Simulation summary

RhSiZr (Pnma, no. 62) by r2SCAN meta-GGA → volume 16.0 Å³/atom
ruthenium monophosphide (Pnma, no. 62) by GGA-PBE → volume 13.6 Å³/atom
AuPrSi (P6₃/mmc, no. 194) by r2SCAN meta-GGA → volume 22.7 Å³/atom
Br₉Cs₂In₃ (P3̄m1, no. 164) by r2SCAN+rVV10 → volume 33.2 Å³/atom